At the DFT (r2SCAN) level, RhF3 [R-3c] (at 300 K) shows a lattice thermal conductivity within one 100 nm grain (a) of 13 W/(m K), a lattice thermal conductivity within one 100 nm grain (b) of 13 W/(m K) and a lattice thermal conductivity within one 100 nm grain (c) of 20 W/(m K).
According to DFT (r2SCAN), chalcopyrite CuBSe2 has a band edge's slope at 300 K (valence edge at a fixed lattice) of -0.06 meV/K, a band edge's zero point shift (valence edge at a fixed lattice) of 7 meV and a band edge's shift at 300 K (valence edge at a fixed lattice) of -10 meV.
According to DFT (r2SCAN), AgInSiS4 [I-4] has a refractive indices for light polarised (across c) of 2.331 and a refractive indices for light polarised (along c) of 2.319.
At the HSE06 with spin–orbit coupling level, holes in the valence band of Ba6Y2W3O18 [R-3m] shows a Seebeck coefficient at 900 K (doping 1e+18 per cm³) of 858 μV/K, a Seebeck coefficient at 900 K (doping 1e+19 per cm³) of 660 μV/K, a Seebeck coefficient at 900 K (doping 1e+20 per cm³) of 461 μV/K and a Seebeck coefficient at 900 K (doping 1e+21 per cm³) of 262 μV/K.